DFT (r2SCAN) gives ScMgPd in P-62m a V/N of 19.2 Å3/atom.
DFT (r2SCAN) gives Cs3BO3 in Pbam a V/N of 22.8 Å3/atom.